Computed values

Formula & Symmetry & Functional & Result \\
\hline
Hf2Pt4Zn3 & C2/m & DFT (r2SCAN) & worst-axis ρ$_{0λ}$ 37.7 ×10⁻¹⁶ Ω m² \\
Zn$_2$PtBa & R3m & DFT (r2SCAN) & worst-axis ρ$_{0λ}$ 22.3 ×10⁻¹⁶ Ω m² \\
AlBa$_4$P$_4$ & P4$_2$/nmc & r2SCAN+rVV10 & worst-axis ρ$_{0λ}$ 47.0 ×10⁻¹⁶ Ω m²; transport spin polarization -80 % \\
Rh$_3$SiB & P2$_1$/m & DFT (r2SCAN) & worst-axis ρ$_{0λ}$ 21.4 ×10⁻¹⁶ Ω m² \\
Ir$_5$RuZr$_6$ & P2/m & DFT (r2SCAN) & worst-axis ρ$_{0λ}$ 17.4 ×10⁻¹⁶ Ω m² \\
Zr2Pt3CuSi4 & P-4m2 & DFT (r2SCAN) & worst-axis ρ$_{0λ}$ 53.6 ×10⁻¹⁶ Ω m² \\
In$_2$CuCa$_8$ & C2/m & DFT (r2SCAN) & worst-axis ρ$_{0λ}$ 45.4 ×10⁻¹⁶ Ω m² \\
HgPd$_3$Hf$_2$ & P4mm & DFT (r2SCAN) & worst-axis ρ$_{0λ}$ 32.7 ×10⁻¹⁶ Ω m² \\
LaNiSb & I41md & DFT (r2SCAN) & worst-axis ρ$_{0λ}$ 81.4 ×10⁻¹⁶ Ω m² \\
UCr4C4 & I4/m & DFT (r2SCAN) & worst-axis ρ$_{0λ}$ 33.9 ×10⁻¹⁶ Ω m² \\
Ni$_3$Y$_2$Ge & P6$_3$/mmc & DFT (r2SCAN) & worst-axis ρ$_{0λ}$ 26.5 ×10⁻¹⁶ Ω m² \\
Hf$_2$KS$_4$ & P2/m & r2SCAN+rVV10 & worst-axis ρ$_{0λ}$ 601 ×10⁻¹⁶ Ω m² \\